DFT results

## MnFeNi$_2$ (R3m)
r2SCAN meta-GGA results
remark: doubtful; without LO-TO splitting
highest optical phonon frequency at Γ: 307 1/cm

## AgCuAu2Sn2 (C2/m)
DFT (PBEsol) results
unit-cell edge length a: 5.799 Å
lattice parameter b: 13.35 Å
unit cell dimension c: 5.827 Å